## Nb3Ru4Mo in No. 123, on the lattice of Nb3W4Mo
MGGAC results
D(E) averaged from about 0.2 eV below to about 0.2 eV above EF: 1.497 states/eV per atom

## V3PdN in No. 221
r2SCAN meta-GGA results
D(E) averaged from about 0.2 eV below to about 0.2 eV above EF: 0.901 states/eV per atom
Drude ħω_p (rms average over x, y and z): 3.870 eV
direction-averaged ρλ: 9.482 10⁻¹⁶ Ω m²

## TaCu2 in P6/mmm
DFT (PBEsol) results
D(E) averaged from about 0.2 eV below to about 0.2 eV above EF: 0.338 states/eV per atom
Fermi-surface average of vF: 5.274 10⁵ m/s
modulus of rigidity (Hill average): 89.58 GPa
modulus of elasticity (Hill average): 233.1 GPa
elastic stiffness constant C11: 348.8 GPa
elastic stiffness constant C12: 122.9 GPa

## CsKTl2Pb2 in No. 99
HSE06 hybrid DFT results
remark: doubtful
D(E) averaged from about 0.2 eV below to about 0.2 eV above EF: 0.200 states/eV per atom

## Ni4MnGe3 in No. 229
DFT-LDA results
remark: not the ground state
D(E) averaged from about 0.2 eV below to about 0.2 eV above EF: 0.686 states/eV per atom
spin polarisation in the vicinity of the Fermi level: -18.28 %
highest spin magnetic moment among all atomic sites: 3.072 μ_B

## InGaB3Sb5 in No. 8
DFT (PBEsol) results
D(E) averaged from about 0.2 eV below to about 0.2 eV above EF: 0.070 states/eV per atom

## PdNiGe in No. 129
HSE06 hybrid DFT results
D(E) averaged from about 0.2 eV below to about 0.2 eV above EF: 0.132 states/eV per atom

## L12 Pd3Au
r2SCAN meta-GGA results
D(E) averaged from about 0.2 eV below to about 0.2 eV above EF: 1.190 states/eV per atom
Drude ħω_p (rms average over x, y and z): 6.405 eV
direction-averaged ρλ: 6.932 10⁻¹⁶ Ω m²

## RhAl3 in Cmcm
rMS-RPBEl results
D(E) averaged from about 0.2 eV below to about 0.2 eV above EF: 0.361 states/eV per atom

## MgSc2N in No. 166
vdW-DF3-opt1 results
D(E) averaged from about 0.2 eV below to about 0.2 eV above EF: 0.698 states/eV per atom
Fermi-surface average of vF: 2.560 10⁵ m/s

## ScMoSnN in No. 187
HSE06 hybrid DFT results
D(E) averaged from about 0.2 eV below to about 0.2 eV above EF: 0.307 states/eV per atom

## Ta2V3C2N3 in No. 187
vdW-DF-cx results
D(E) averaged from about 0.2 eV below to about 0.2 eV above EF: 0.526 states/eV per atom

## TaNb5C3 in No. 146
rSCAN results
D(E) averaged from about 0.2 eV below to about 0.2 eV above EF: 0.279 states/eV per atom

## Ir3Zn in No. 123
SCAN results
D(E) averaged from about 0.2 eV below to about 0.2 eV above EF: 0.574 states/eV per atom
Fermi-surface average of vF: 5.752 10⁵ m/s

## TiCu2Pt2 in No. 139
r2SCAN meta-GGA results
D(E) averaged from about 0.2 eV below to about 0.2 eV above EF: 0.592 states/eV per atom

## MgLaAu2Zn2 in P-3m1
vdW-DF-C09 results
D(E) averaged from about 0.2 eV below to about 0.2 eV above EF: 0.556 states/eV per atom

## BaZn2SnGe in No. 44
r2SCAN meta-GGA results
D(E) averaged from about 0.2 eV below to about 0.2 eV above EF: 0.226 states/eV per atom
Drude ħω_p (rms average over x, y and z): 3.269 eV
direction-averaged ρλ: 31.48 10⁻¹⁶ Ω m²

## RuNiGaAl in No. 47
WC results
D(E) averaged from about 0.2 eV below to about 0.2 eV above EF: 0.313 states/eV per atom
Fermi-surface average of vF: 5.153 10⁵ m/s

## Ni2GaZn in No. 194
SCAN results
D(E) averaged from about 0.2 eV below to about 0.2 eV above EF: 0.539 states/eV per atom

## Si7C in No. 8
r2SCAN meta-GGA results
D(E) averaged from about 0.2 eV below to about 0.2 eV above EF: 0.070 states/eV per atom

## AgCuHgPbTe4 in No. 82
HSE06 hybrid DFT results
D(E) averaged from about 0.2 eV below to about 0.2 eV above EF: 0.079 states/eV per atom

## Sc3Ni2Hg in No. 123
DFT (PBEsol) results
D(E) averaged from about 0.2 eV below to about 0.2 eV above EF: 0.687 states/eV per atom
modulus of rigidity (Hill average): 45.07 GPa
modulus of elasticity (Hill average): 118.5 GPa
elastic stiffness constant C11: 172.7 GPa
elastic stiffness constant C12: 65.21 GPa
elastic stiffness constant C13: 84.27 GPa

## Zr2N2Te in No. 194, +2% biaxial strain in the (0001) plane
MS-PBEl results
D(E) averaged from about 0.2 eV below to about 0.2 eV above EF: 0.080 states/eV per atom
strain energy: 10.18 meV atom⁻¹
average in-plane stress (tensile positive): 4.919 GPa

## Sc2HfN3 in P-3m1
HISS results
D(E) averaged from about 0.2 eV below to about 0.2 eV above EF: 0.140 states/eV per atom

## Sn2C3Si3 in No. 35
DFT-LDA results
D(E) averaged from about 0.2 eV below to about 0.2 eV above EF: 0.315 states/eV per atom

## La2AuAg3 in No. 25, at 2 GPa
HSE06 hybrid DFT results
D(E) averaged from about 0.2 eV below to about 0.2 eV above EF: 0.640 states/eV per atom

## Y4FeRuNi2 in I4/mmm, -0.75% biaxial strain in the (110) plane
r2SCAN+rVV10 results
D(E) averaged from about 0.2 eV below to about 0.2 eV above EF: 0.386 states/eV per atom
strain energy: 1.375 meV atom⁻¹
average in-plane stress (tensile positive): -1.580 GPa

## SrCaCd2 in Fm-3m
r2SCAN meta-GGA results
D(E) averaged from about 0.2 eV below to about 0.2 eV above EF: 0.655 states/eV per atom
Fermi-surface average of vF: 6.750 10⁵ m/s
Drude ħω_p (rms average over x, y and z): 5.435 eV
direction-averaged ρλ: 12.71 10⁻¹⁶ Ω m²

## Pt2Cu3 in No. 166, +2.4% biaxial strain in the (0001) plane
vdW-DF-C09 results
D(E) averaged from about 0.2 eV below to about 0.2 eV above EF: 0.395 states/eV per atom
strain energy: 17.71 meV atom⁻¹
average in-plane stress (tensile positive): 8.409 GPa

## CoPd3 in P4/mmm, +2% biaxial strain in the (001) plane
PBEsol+SOC results
D(E) averaged from about 0.2 eV below to about 0.2 eV above EF: 1.121 states/eV per atom
highest spin magnetic moment among all atomic sites: 2.045 μ_B
maximum on-site orbital magnetic moment (absolute value): 0.103 μ_B
experiment: unstrained CoPd3 (phase not stated): ordered moment = 1.92 μB (for Co, neutron diffraction)

## HfZrCoNi in Amm2, +2% biaxial strain in the (001) plane, other dimensions held
AM05 results
D(E) averaged from about 0.2 eV below to about 0.2 eV above EF: 0.842 states/eV per atom
Fermi-surface average of vF: 2.935 10⁵ m/s

## TiMoCSi in Pmm2
r2SCAN+SOC results
D(E) averaged from about 0.2 eV below to about 0.2 eV above EF: 0.486 states/eV per atom